Simulation summary

We ran r2SCAN on a Ga atom (neighbours O at 1.83, 1.86 and 1.86 Å; H at 1.63 Å; nearest metal Zn at 2.90 Å; 1.63 Å from the defect) at an O vacancy holding one H (charge +1; as H on metal; the missing O was bonded to 2 In, 1 Ga and 1 Zn; nearest metals Ga at 1.8 Å, In at 2.2 Å, In at 2.3 Å, Zn at 2.4 Å and In at 3.6 Å) in amorphous InGaZnO$_4$ quenched at 270 K/ps (remark: such values missed their lab check; a learned potential made the glass) and found that its ⁷¹Ga quadrupole coupling C_Q (eQV_zz/h) is 14.8 MHz and its asymmetry η$_Q$ of the quadrupole coupling tensor is 0.57.